Compound; System; Theory; Remark; Reaction energy (each species adsorbed separately) [eV]
CH2C(CH2)CH2O* → TMM* + O* on the Ru(10-11) surface; tmm: trimethylenemethane; rev-vdW-DF2; not checked against measurements; -1.08